First-principles data

Within GGA-PBE, EuNi2Ge2 (space group I4/mmm) (-0.5% uniaxial strain along [110]) (remark: doubtful) is found to have an electronic density of states near the Fermi level (within about 0.2 eV) of 1.320 states/eV per atom and a spin polarisation in the vicinity of the Fermi level of 45.62 %. GeSi3C3Sn (space group P3m1) was studied in rev-vdW-DF2, where its electronic density of states near the Fermi level (within about 0.2 eV) equals 0.221 states/eV per atom. Within GGA-PBE, rock-salt ZrN (space group Fm-3m) is found to have an electronic density of states near the Fermi level (within about 0.2 eV) of 0.342 states/eV per atom and a mean Fermi speed of 9.987 10⁵ m/s. RuPt2NiSi4 (space group Pm) was studied in GGA-PBEsol, where its electronic density of states near the Fermi level (within about 0.2 eV) equals 0.368 states/eV per atom. Within rSCAN, LiAg2Ga (space group Fm-3m) is found to have an electronic density of states near the Fermi level (within about 0.2 eV) of 0.260 states/eV per atom and a mean Fermi speed of 12.68 10⁵ m/s. In2GaNAs2 (space group Imm2) (+2.4% biaxial strain in the (010) plane) was studied in r²SCAN, where its electronic density of states near the Fermi level (within about 0.2 eV) equals 0.077 states/eV per atom. Within r²SCAN, Co2N3 (space group P-3m1) is found to have an electronic density of states near the Fermi level (within about 0.2 eV) of 0.780 states/eV per atom, a spin polarisation in the vicinity of the Fermi level of -40.34 % and a largest atomic spin magnetic moment of 1.486 μ_B. NbCo2 (space group Fd-3m) (+0.5% biaxial strain in the (111) plane) was studied in revPBE, where its electronic density of states near the Fermi level (within about 0.2 eV) equals 1.575 states/eV per atom. Within revPBE, L13 Pt3Cu is found to have an electronic density of states near the Fermi level (within about 0.2 eV) of 0.820 states/eV per atom. PtPdGeSi (space group Pm) (at 7.5 GPa) was studied in GGA-PBEsol, where its electronic density of states near the Fermi level (within about 0.2 eV) equals 0.263 states/eV per atom. TaWSSe3 (space group P3m1) (-0.75% biaxial strain in the (0001) plane) was studied in GGA-PBE, where its electronic density of states near the Fermi level (within about 0.2 eV) equals 0.442 states/eV per atom. Within PW91, Ca3TaCAs2 (space group P-6m2) is found to have an electronic density of states near the Fermi level (within about 0.2 eV) of 0.553 states/eV per atom. Within r²SCAN, NbH (space group I4/mmm) (+1.5% biaxial strain in the (001) plane, other dimensions held) is found to have an electronic density of states near the Fermi level (within about 0.2 eV) of 0.377 states/eV per atom, a mean Fermi speed of 5.934 10⁵ m/s, an elastic strain energy of 5.330 meV/atom and a mean in-plane stress (negative in compression) of 6.052 GPa. Al4C2Ge (space group R3m) (at 1.5 GPa) was studied in GGA-PBE, where its electronic density of states near the Fermi level (within about 0.2 eV) equals 0.272 states/eV per atom. HfTi3Si4 (space group Pmmm) was studied in GGA-PBEsol, where its electronic density of states near the Fermi level (within about 0.2 eV) equals 0.554 states/eV per atom. Within WC, IrCo3 (space group P-6m2) (-1% biaxial strain in the (0001) plane) is found to have an electronic density of states near the Fermi level (within about 0.2 eV) of 1.251 states/eV per atom, a mean Fermi speed of 2.641 10⁵ m/s, a spin polarisation in the vicinity of the Fermi level of 1.04 % and a largest atomic spin magnetic moment of 1.683 μ_B. Within GGA-PBEsol, Hf2Ta3C5 (space group R-3m) (-2% biaxial strain in the (0001) plane) is found to have an electronic density of states near the Fermi level (within about 0.2 eV) of 0.259 states/eV per atom, an elastic strain energy of 18.63 meV/atom and a mean in-plane stress (negative in compression) of -13.40 GPa. Within GGA-PBEsol, RuPb2TaO6 (space group Fm-3m) is found to have an electronic density of states near the Fermi level (within about 0.2 eV) of 0.337 states/eV per atom, a spin polarisation in the vicinity of the Fermi level of -73.67 % and a largest atomic spin magnetic moment of 0.583 μ_B. Within LDA, a free-standing 2D crystal of CrNbS4 is found to have an electronic density of states near the Fermi level (within about 0.2 eV) of 0.669 states/eV per atom, a spin polarisation in the vicinity of the Fermi level of -14.19 % and a largest atomic spin magnetic moment of 0.285 μ_B. LiNa2H6 (space group P-62m) was studied in RPBE+D3, where its electronic density of states near the Fermi level (within about 0.2 eV) equals 0.252 states/eV per atom. InGa3 (space group P63/mmc) was studied in GGA-PBEsol (remark: doubtful), where its electronic density of states near the Fermi level (within about 0.2 eV) equals 0.370 states/eV per atom. GaAl2BSb4 (space group P3m1) was studied in GGA-PBEsol, where its electronic density of states near the Fermi level (within about 0.2 eV) equals 0.055 states/eV per atom. Within GGA-PBE, niobium indium carbide MAX phase (space group P6_3/mmc) is found to have an electronic density of states near the Fermi level (within about 0.2 eV) of 0.438 states/eV per atom. ZrIr4Ga (space group F-43m) was studied in GGA-PBEsol, where its electronic density of states near the Fermi level (within about 0.2 eV) equals 0.975 states/eV per atom.